Computed values

crystal & symmetry & system & functional & remark & electrical resistivity at 300 K [μΩ·cm] \\
\hline
H$_4$LaY & P4/nmm, No. 129 & 2 + 2 superlattice & DFT-PBEsol & - & 17.0 \\
AuInSn & F-43m, No. 216 & - & DFT-PBEsol & - & 11.5 \\
CaIrLa & P3m1, No. 156 & - & DFT-PBEsol & doubtful & 58.5 \\
B$_2$HfNb & Amm2, No. 38 & - & DFT-PBEsol & - & 13.2 \\